Computed values

According to LAK on r2SCAN geometries, an O atom (bonded to 1 In, 1 Ga and 1 Zn; 3.82 Å from the defect) at an O vacancy (charge +2; the missing O was bonded to 1 In, 1 Ga and 2 Zn; nearest metals In at 2.2 Å, Ga at 2.4 Å, Zn at 2.4 Å, Zn at 2.5 Å and In at 3.6 Å) in a-InGaZnO₄ (cooling rate 270 K/ps) (remark: such values missed their lab check; a learned potential made the glass; the sign means little, as η is near 1) has a quadrupole coupling C_Q of ¹⁷O of -4.26 MHz.